Ga7InTe3Se5 (P3m1), P atom occupying a Se lattice site (PSe) (site 3 of 5), sublattice concentration 1/15 | r2SCAN+D3(BJ) | length of lattice vector a 3.913 Å | cell parameter along the c axis 32.67 Å | average distance from the dopant site to its 3 nearest neighbors 2.349 Å | ΔV/V (per-atom volumes) -1.119 %
K2IrBr6 (C2/m) | SevenNet-0 (machine-learned potential) | ΔEf -1.09 eV per atom
Ni6ZrGe6 (P-31m), Al atom occupying a Ge lattice site (AlGe) (site 2 of 3), sublattice concentration 1/18 | SOGGA (remark: doubtful: it includes the strain energy of another functional's geometry) | energy of substitution -0.45 eV
CdInBr3 (Pnma), S atom occupying a Br lattice site (SBr) (2-fold site), sublattice concentration 1/24 | DFT-HSE06 | length of lattice vector a 9.893 Å | lattice parameter b 4.129 Å | cell parameter along the c axis 15.72 Å | average distance from the dopant site to its 2 nearest neighbors 2.544 Å | ΔV/V (per-atom volumes) -0.629 %
FeCuCl3Br (P1), Ni atom occupying a Fe lattice site (NiFe), sublattice concentration 1/4 | DFT-HSE06 | calculated width of the largest electronic gap close to EF 1.111 eV | calculated energy of the lowest unoccupied state relative to the highest occupied state 1.111 eV | net μ_spin per cell 2 μ_B | largest single-site spin moment (m_max) 3.966 μ_B
GaCu2BaSe4 (I-42m), neutral Ga antisite on the Cu site (GaCu), 32-atom cell, μi = μi(pure element) | SevenNet-l3i5 (machine-learned potential) | E_f -0.90 eV
RuCoNi (C2/m), (100) surface, 15.7 Å film | DFT-r2SCAN | density of states N(E) averaged over approximately EF ± 0.2 eV 1.139 states/eV per atom | DOS spin polarization near EF -6.01 % | largest single-site spin moment (m_max) 2.050 μ_B
ScHf2N3 (P-3m1), (10-10) surface, 13.7 Å film | optB86b-vdW (remark: doubtful: it includes the strain energy of another functional's geometry) | specific surface energy 3.40 J/m²